Simulation summary

With r²SCAN+rVV10, we obtain for an inhibitor layer of hexamethyldisilazane (bound by SiMe3(NHSiMe3) + H* → SiC3H9* + SiC3H11N) on a-SiO2 with an OH site density of 4.1 sites/nm² (1.45 nm² periodic slab model) (remark: this method missed its lab check on layers' densities and losses; one patch of a glass that a learned potential made; the slab has a lower form) a saturation density of molecules, until sites are exhausted or further molecules bind over 0.5 eV more weakly than the first of 2.8 molecules per nm². Calculations on AlH3(N(CH3)3) adsorbed on Al/Sc-terminated Al3Sc(111) precovered with 16.4 Al per nm² (periodic surface cell of 1.16 square nanometres) with rev-vdW-DF2 (remark: the surface itself rearranges) yield a shortest bond from adsorbate Al to surface Al of 2.77 Å, a d(H_ads–Al_surf), shortest of 1.69 Å, a length of the Al–N bond in the adsorbed state of 2.11 Å, a length of the C–N bond in the adsorbed state of 1.49 Å and a maximum Al–H bond distance in the adsorbate of 1.89 Å. With DFT (r2SCAN), we obtain for a Ga atom (bonded to 4 O; 2.67 Å from the defect) at an O vacancy (charge +2; the missing O was bonded to 1 Ga and 2 Zn; nearest metals Zn at 2.4 Å, Zn at 2.5 Å, Ga at 2.7 Å, In at 2.9 Å and Ga at 3.4 Å) in amorphous oxide with a metal composition of In:Ga:Zn = 5:1:3 (remark: not checked against measurements; a learned potential made the glass; without the cell's charged background, about 0.2 eV higher per unit of positive charge; with the core hole its sign may differ) an initial-state gallium 1s core-electron binding energy minus its mean value in the film without defects of 0.28 eV and an initial-state gallium 1s core-electron binding energy minus that of the same atom without the defect of -0.02 eV. Calculations on the gas-phase dissociative ionization e⁻ + TiMeCl3 → TiCl3⁺ + CH3 + 2 e⁻ with B2GP-PLYP-D3(BJ)//ωB97X-D3(BJ) (remark: not checked against measurements) yield a thermochemical threshold at 0 K of 11.07 eV. Calculations on amorphous InGaZnO4 with an O vacancy, quenched at a rate of 270 K/ps (Fermi energy at EC, chemical potential set by ½O2) with HISS (remark: a learned potential made the glass; not checked against measurements; some of its traps are shallow in r2SCAN, and may ionise in a larger cell) yield a σ of the defect formation energy E^f over all sampled sites for q = 0 of 0.50 eV. With PBEsol + SOC + Landauer transport, we obtain for the Σ7 (321)[-111] symmetric tilt grain boundary in CsCl-type IrAl (remark: the same calculation in r2SCAN missed its lab check on pure metals' clean boundaries; may not be converged) a specific resistance of 7.39 fΩ m², an average electron reflection coefficient of 69.9 % and an areal Landauer conductance of 0.09452 ×10¹⁵ S/m². Calculations on the (20-25)[1-210] symmetric tilt grain boundary in hcp Ru with LAK + Landauer transport (remark: the same calculation in r2SCAN missed its lab check) yield a specific resistance of 0.456 fΩ m², an average electron reflection coefficient of 44.5 % and an areal Landauer conductance of 0.9765 ×10¹⁵ S/m². With r²SCAN+rVV10, we obtain for the reaction Si-C + H2O → Si-OH + H-C of one molecule with one Si-C bond in hydrogenated amorphous silicon carbide (SiC:H) with 42% H (modelled as Si40C44H60) (at one 1.86 Å bond picked as typical, with the attacked Si bonded to 1 H and 3 C, and the leaving C to 4 Si at angles of 95°, 104° and 109° to the bond, in the product) (remark: the glass is a bond-switching model) a net charge on the attacked Si by Bader partitioning of 2.85 e, a QTAIM charge of the leaving C atom of -1.95 e, an AIM charge on the oxygen atom from the reactant molecule of -1.44 e and a Bader charge on the transferred H atom of -0.06 e. Calculations on nickel interstitial at the 90° Shockley partial in elemental silicon in Fd-3m (Burgers vector 1/6⟨112⟩, line along ⟨110⟩, glide plane (111), core structure: glide set, with the double-period reconstruction, one defect per 15.4 Å of line) with DFT (r2SCAN) (remark: this method missed its lab check) yield a segregation energy to the dislocation with EF at VBM + 0.07 eV, sign chosen so that positive means attraction of 0.63 eV and a segregation energy to the dislocation with EF at VBM + 0.59 eV, sign chosen so that positive means attraction of 0.63 eV. Calculations on wurtzite AlN alloyed with La at 33.3% of the cation sites (film orientation (0001), +2% biaxial strain, Al32La16N48 simulation cell, one quasi-random structure) with DFT (LDA) (remark: not checked against measurements) yield a cell length a of 3.414 Å and a unit-cell dimension along the c axis of 5.253 Å. With DFT (r2SCAN), we obtain for an O atom (bonded to 1 Ga and 2 Zn; 3.18 Å from the defect) at an O vacancy holding one H (charge -1; as H on metal; the missing O was bonded to 1 Ga and 3 Zn; nearest metals Zn at 1.4 Å, Zn at 1.9 Å, Zn at 2.0 Å, Ga at 2.3 Å and Zn at 3.3 Å) in amorphous Ga-Zn oxide (Ga:Zn = 1:5) (remark: such values missed their lab check; a learned potential made the glass; it may ionize in a larger cell; metals trap two of the electrons, and in HSE06 such forms are almost never as stable as charge +1) a ¹⁷O QCC (C_Q) of 5.52 MHz and an electric-field-gradient (EFG) asymmetry η of 0.47. With DFT (r2SCAN), we obtain for the chlorine-on-oxygen substitutional defect in Ga2O3 (amorphous) (at an O site with original Ga–O bond lengths of 1.90, 1.90 and 1.98 Å) (remark: a learned potential made the glass; not checked against measurements; one site in one model) a reaction energy ΔE for V_O (charge 0) + ½Cl2 → filled site (charge +1) with EF at the conduction band minimum (negative if favourable) of -1.47 eV and a reaction energy ΔE for V_O (charge +2) + ½Cl2 → filled site (charge +1) with EF at the conduction band minimum (negative if favourable) of -2.15 eV.